First-principles data

* wurtzite AlN (P63mc), interstitial Co: HSE06 hybrid DFT zero-phonon line (ZPL) for electron capture at q = +2 4.19 eV, relaxation energy for electron capture in charge state +2 0.72 eV, average vibrational quantum for electron capture by a centre of charge +2 89 meV, lower bound on the Huang–Rhys factor S for electron capture in charge state +2 8.0, classical electron capture barrier ΔE_b (initial charge +2) 4.22 eV, peak photon energy emitted if electron capture by the +2 charge state is radiative 3.48 eV
* HoAsO4 (I41/amd), vacancy on the Ho sublattice: r2SCAN with HSE06 band edges (remark: further charges may be stable) zero-phonon line (ZPL) for electron capture at q = -2 3.62 eV, relaxation energy for electron capture in charge state -2 1.41 eV, average vibrational quantum for electron capture by a centre of charge -2 60 meV, lower bound on the Huang–Rhys factor S for electron capture in charge state -2 23.6, classical electron capture barrier ΔE_b (initial charge -2) 0.86 eV, peak photon energy emitted if electron capture by the -2 charge state is radiative 2.21 eV
* La4Zr3O12 (P1), vacancy on the O sublattice, 1a (0.66, 0.49, 0.18): r2SCAN with HSE06 band edges zero-phonon line for hole capture in charge state +1 4.04 eV, Franck–Condon shift for hole capture at charge +1 1.07 eV, mean phonon energy E_ph for capture of a hole by the +1 charge state 48 meV, HR factor S, lower limit (h⁺ capture, charge state +1) 22.0, classical barrier for nonradiative hole capture in charge state +1 2.08 eV, emission peak energy for radiative hole capture in charge state +1 2.98 eV
* beta-TeO2 (Pbca), interstitial Te: r2SCAN+rVV10 with HSE06 band edges (remark: further charges may be stable) zero-phonon line for hole capture in charge state 0 1.85 eV, Franck–Condon shift for hole capture at charge 0 1.03 eV, emission peak energy for radiative hole capture in charge state 0 0.82 eV, FWHM at 300 K of the luminescence from hole capture by a centre of charge 0 0.58 eV